Computed values

Q: What does r²SCAN+rVV10 give for the (001) facet of Y4CoPd in C2/c, No. 15 (slab thickness = 10.2 Å)?
A: The E_vac − EF is 3.05 eV.